{"formula": "HgZn2S3", "sg": "P3m1", "case": "(11-20) surface, 3.9 Å film", "xc": "PBEsol", "E_vac − E_VBM [eV]": 5.94}
{"formula": "BaPt4In6", "sg": "I-42m", "case": "(001) surface, 10.0 Å film", "xc": "r2SCAN", "WF [eV]": 4.10}
{"formula": "CsNbCl6", "sg": "R-3m", "case": "Sn substituting for Nb, 1 in 4", "xc": "PET-OMat-S (machine-learned potential)", "substitution energy E_sub [eV]": 3.40}
{"formula": "Zr₄Ta₂Si₅", "sg": "#12", "xc": "HSE03+SOC", "volume per atom [Å³/atom]": 19.6}
{"formula": "Ag4In", "sg": "R-3m", "case": "(10-11) surface, 7.7 Å film", "xc": "HSE06", "WF [eV]": 3.97}
{"formula": "ZrGeO₄ (zirconium orthogermanate)", "sg": "#141", "xc": "r2SCAN", "remark": "doubtful: two programs disagree under PBEsol", "calculated E_gap [eV]": 5.01}
{"formula": "Li₁₄MnCuO₉", "sg": "#143", "xc": "r2SCAN", "N(E) within ~0.4 eV of E_F [states/eV per atom]": 0.290, "near-E_F spin polarization [%]": -5.81, "max. atomic spin moment m_s [μ_B]": 3.601}
{"formula": "SnSi₆", "sg": "#8", "case": "neutral antisite Si on the Sn sublattice (Si(Sn)) (site 1 of 2), 42-site supercell", "xc": "r2SCAN", "calculated energy gap between occupied and unoccupied states [eV]": 0.107}
{"formula": "Sc6BiO12", "sg": "R-3", "xc": "MACE-MPA-0 (machine-learned potential)", "min. optical phonon freq. at Γ (imag. as negative) [cm⁻¹]": 124.3}
{"formula": "Hf₂RuAl₃", "sg": "#166", "case": "neutral Hf vacancy defect (Vac(Hf)), 24-site supercell", "xc": "LAK", "N(E) within ~0.4 eV of E_F [states/eV per atom]": 0.621}
{"formula": "MgCu₂GeTe₄", "sg": "#121", "xc": "r2SCAN", "lattice parameter a [Å]": 6.167, "lattice constant c [Å]": 11.96}
{"formula": "Cs₂IrFCl₅(100) surface", "sg": "#107", "case": "film thickness 7.1 Å", "xc": "r2SCAN", "E_vac − E_VBM [eV]": 6.11}